Calculated properties

[HSE] c-diindium trioxide, nearest-neighbor N_O–V_In pair, charge +1, spin 1/2, on the In site with 6 O at a mean 2.19 Å, about C1 symmetry, nucleus: In with 5 O at 2.09 to 2.24 Å, 3.45 Å from the atom with the most spin (remark: this charge is never the stable one): ¹¹⁵In nuclear quadrupole coupling constant = -152 MHz, η = 0.81, Voronoi spin population of the atom = 0.001 electrons